the reaction N2H4* → NH2NH* + H* on Ir(111) precovered with 7.8 CO per nm², 1.03 nm² cell by harmonic transition-state theory on RPBE//rev-vdW-DF2 (remark: the layer rearranges into a higher form than its reference, and a lower one may exist; any barrier to entering the layer is left out) => log10(reaction probability per collision from the gas) at 300 °C, site blocking by the layer ignored -11.2